DFT results

* RuF5/Al-terminated RuAl(100) with an F precoverage of 11.2 nm⁻², 1.07 nm² cell: rev-vdW-DF2 (remark: the surface itself rearranges; the layer rearranges into a higher form than its reference, and a lower one may exist) shortest bond from adsorbate Ru to surface Al 2.65 Å, shortest bond from adsorbate Ru to surface Ru 3.01 Å, shortest bond from adsorbate F to surface Al 1.77 Å, longest Ru-F bond length within the adsorbate 2.08 Å